DFT results

* Ti3WAl8 in Amm2, neutral Al vacancy (next to 8 Al, 2 Ti and 2 W), 36-atom cell, from the pure elements: PET-MAD-S 1.6 (machine-learned potential) defect formation enthalpy ΔH_f 1.55 eV
* ordered CuCl0.5Br0.5(010) in Pmc2_1, 13.2 Å film: PBEsol average distance from each atom to its closest neighbor 2.306 Å, slab thickness between the outermost nuclei 11.39 Å, separation of the closest pair of atoms 2.247 Å
* MgAl5(010) in C2/m, 5.8 Å film: r2SCAN work function φ 4.11 eV
* FeAsS in P21/c, (010) surface, 5.6 Å film: LDA (remark: doubtful) electron affinity 4.91 eV